crystal & space group & case & theory & remark & result \\
\hline
monoclinic Zn$_2$HgMg$_3$S$_6$ & Cm, No. 8 & gold incorporated on the magnesium sublattice (Au$_{Mg}$) (site 2 of 3), 1 in 9 & HSE & - & substitution energy 4.51 eV \\
YHBrI & - & free-standing 2D crystal & HSE & - & lattice parameter a 3.917 Å; thickness between the outermost atoms 3.998 Å \\
tetragonal SnFeCu$_2$S$_4$ & I-42m, No. 121 & (100) facet, 8.1 Å film & PBEsol+SOC & not the ground state & surface energy per unit area 0.81 J m-2 \\
orthorhombic Ga$_5$Ti$_3$ & Pmmm, No. 47 & manganese incorporated on the titanium sublattice (Mn$_{Ti}$) (next to 8 Ga and 4 Ti), 1 in 12 & r²SCAN & - & average DOS within approximately ±0.4 eV of the Fermi level 0.467 states/eV per atom; spin polarisation near the Fermi level 3.25 %; total spin magnetic moment of the cell 2.404 μ_B; largest local magnetic moment (spin contribution) 3.620 μ_B \\
monoclinic ZrHfS$_3$Se & C2/m, No. 12 & free-standing 2D crystal, 1 layer & rVV10 & - & E$_{vac}$ − E$_{VBM}$ 6.18 eV \\
trigonal Al$_2$B$_2$P$_3$As & P3m1, No. 156 & - & HSE & - & lattice parameter a 3.533 Å; unit-cell edge length c 12.09 Å; mass density 3.092 g/cm³; average nearest-neighbour interatomic distance 2.123 Å; shortest interatomic distance 1.982 Å \\
orthorhombic Pb$_5$S$_4$Te & Immm, No. 71 & - & vdW-DF3-opt1 & - & theoretical bandgap 0.18 eV \\
C & Fd-3m & Ga substituting for C, 1 in 54 & WC & doubtful & total spin magnetic moment of the cell 0.399 μ_B; largest local magnetic moment (spin contribution) 0.047 μ_B \\
tetragonal NbTa$_2$ZrN$_4$ & P4mm, No. 99 & (110) facet, 4.4 Å film & GGA-PBEsol & - & surface energy per unit area 1.43 J m-2 \\
tetragonal Pb$_5$S$_3$Se$_2$ & I4/mmm, No. 139 & (110) facet, 12.0 Å film & r2SCAN+rVV10 & - & electron affinity χ 3.07 eV \\
cubic AlNiRuMn & F-43m, No. 216 & (110) facet, 4.1 Å film & SOGGA & - & average DOS within approximately ±0.2 eV of the Fermi level 1.014 states/eV per atom; spin polarisation near the Fermi level 47.05 %; largest local magnetic moment (spin contribution) 3.412 μ_B \\
tetragonal Al$_3$Zn$_4$CuLa$_2$ & P-4m2, No. 115 & neutral zinc monovacancy (V$_{Zn}$) (site 2 of 3), 30-atom cell, from the pure elements & MACE-MPA-0 (machine-learned potential) & - & E$_{form}$ 1.04 eV \\